DFT results

GW (G₀W₀@r2SCAN) run on tetragonal ordered Hg0.5Zn0.5Te (space group I-42d, #122) finished: calculated least direct gap = 1.11 eV, quasiparticle weight at valence top = 0.75, quasiparticle weight at conduction bottom = 0.77, calculated band gap with spin-orbit coupling = 0.86 eV, calculated least direct gap with spin-orbit coupling = 0.86 eV
r2SCAN+U run on orthorhombic PuAcO5 (space group Immm, #71) finished: calculated least direct gap = 1.89 eV, calculated band gap with spin-orbit coupling = 1.30 eV
DFT (r2SCAN) run on orthorhombic Na3NO4 (space group Pbca, #61) finished: calculated least direct gap = 4.69 eV
hybrid DFT (HSE06) run on orthorhombic VNa3OS3 (space group Cmc2_1, #36) finished: calculated least direct gap = 2.97 eV, calculated band gap with spin-orbit coupling = 2.87 eV
hybrid DFT (HSE06) run on orthorhombic SnBiAgSe4 (space group Imma, #74) finished: calculated least direct gap = 0.73 eV, calculated band gap with spin-orbit coupling = 0.17 eV, calculated least direct gap with spin-orbit coupling = 0.72 eV
hybrid DFT (HSE06) run on Er3CoGaS7 (space group P63) (remark: 4f levels left out) finished: calculated least direct gap = 1.82 eV
hybrid DFT (HSE06) run on RbLaTe2O8 (space group C2/c) finished: calculated least direct gap = 4.08 eV, calculated band gap with spin-orbit coupling = 4.03 eV, calculated least direct gap with spin-orbit coupling = 4.09 eV
hybrid DFT (HSE06) run on MnH2I4 (space group P-1) finished: calculated least direct gap = 3.47 eV, calculated band gap with spin-orbit coupling = 3.38 eV
hybrid DFT (HSE06) run on rhombohedral Be2PbTl2F8 (space group R-3m, #166) finished: calculated least direct gap = 5.90 eV, calculated band gap with spin-orbit coupling = 5.35 eV, calculated least direct gap with spin-orbit coupling = 5.56 eV
hybrid DFT (HSE06) run on LiCeEuSe3 (space group Cmcm) finished: calculated least direct gap = 1.46 eV
hybrid DFT (HSE06) run on tetragonal MnCd4Te4Se (space group I-4, #82) finished: calculated least direct gap = 1.85 eV, calculated band gap with spin-orbit coupling = 1.66 eV
r2SCAN+U run on monoclinic CoNiNa2F6 (space group P2_1/c, #14) finished: calculated least direct gap = 3.89 eV
hybrid DFT (HSE06) run on monoclinic C16H8Br2N2 (space group Cc, #9) finished: calculated least direct gap = 2.92 eV, calculated band gap with spin-orbit coupling = 2.90 eV
r2SCAN+rVV10 run on trigonal HoPbCsCl6 (space group P312, #149) (remark: 4f levels left out) finished: calculated least direct gap = 5.06 eV
hybrid DFT (HSE06) run on scheelite-type CsRuO4 (space group I41/a) finished: calculated least direct gap = 1.64 eV
hybrid DFT (HSE06) run on monoclinic Pu2PaTl3Se6 (space group C2/m, #12) finished: calculated least direct gap = 0.77 eV